{"formula": "KErTe2", "sg": "R-3m", "xc": "DFT-HSE06", "remark": "4f levels left out", "calculated E_gap [eV]": 1.95}